monoclinic distrontium silicate, Hf atom occupying a Sr lattice site (Hf$_{Sr}$) (8-fold site), 1 in 8
functional: PBEsol
calculated widest gap near the Fermi level: 4.021 eV
calculated gap between filled and empty levels: 0.000 eV

Pb$_{4}$SnSe$_{5}$ (#12), (100) facet, 18.6 Å film
functional: HSE06
electron affinity: 3.78 eV

ε-Cu3Sn (Pmmn)
functional: HSE06
density of states within about 0.2 eV of the Fermi level: 0.217 states/eV per atom

Ag$_{3}$MnP$_{2}$O$_{8}$ (#2)
functional: N12
largest spin moment on one atom: 3.555 μB